crystal; case; method; remark; quadrupole coupling C_Q of ⁶⁷Zn [MHz]
low-density amorphous InGaZnO4 (5.53 g/cm³); "Zn atom (bonded to 3 O; to 4 O without the defect; 3.27 Å from the defect) at an O vacancy (charge +2; the missing O was bonded to 2 In and 2 Zn; nearest metals In at 2.0 Å, Zn at 2.5 Å, In at 2.6 Å, Zn at 3.1 Å and Zn at 3.3 Å)"; LAK on r2SCAN geometries; "such values missed their lab check; a learned potential made the glass; includes a lasting rearrangement of the glass"; 42.9